Calculated properties

compound; symmetry; case; method; calculated direct gap E_g,dir [eV]
GaAuCs₂Cl₆; Pmn2₁, #31; P = 4 GPa; HSE06@PBE; 2.209